Computed values

## cyclo[C(CC)CCHCHCHCH]* → cyclo[CCCHCHCHCH]* + C2* on the Mo(111) surface
rev-vdW-DF2 results
remark: this method missed its lab check
transition-state energy relative to the adsorbed reactant: 0.74 eV

## diamond cubic Si (Fd-3m), Sn on Si's site next to interstitial C, charge 0, Cs symmetry, local vibrational mode: the highest of 3
RPBE at r2SCAN's lattice results
vibrational wavenumber in the harmonic approximation using a cell with 64 sites and a single k point: 1048 cm-1

## amorphous SiO2 bearing 4.1 OH groups per square nanometer, C atom (in C4H10Al; bonded to 3 H and C; one of 2 alike) of reacted AlEt3 (split into C4H10Al (on O) and C2H5 (on Si)), 0.69 nm⁻² coverage
PBEsol ΔSCF on r2SCAN+rVV10 geometries results
remark: not checked against measurements; one small patch, and a learned potential made the glass; the surface is metastable, as it has a lower form; other products may be lower
shift in carbon 1s binding energy from that of carbon bonded to 3 H and one C in the gas-phase AlEt3 monomer: -0.48 eV

## low-density amorphous InGaZnO4 (4.75 g/cm³), Ga atom (neighbours O at 1.81, 1.82 and 1.84 Å; nearest metal In at 3.03 Å; 2.0 Å from the defect) at an O vacancy (charge +1; the missing O was bonded to 2 In and 1 Ga; nearest metals In at 1.8 Å, Ga at 2.0 Å, Zn at 3.0 Å, In at 3.1 Å and Ga at 3.4 Å)
LAK on r2SCAN geometries results
remark: not checked against measurements; a learned potential made the glass; the isotropic part lacks core polarization; this form is never the stable one in HSE06
A_iso(⁶⁹Ga): 724 MHz
smallest-magnitude principal value of the ⁶⁹Ga hyperfine tensor: 668 MHz
⁶⁹Ga hyperfine coupling Ayy (intermediate-magnitude principal value): 669 MHz
principal value of A(⁶⁹Ga) with the largest magnitude: 835 MHz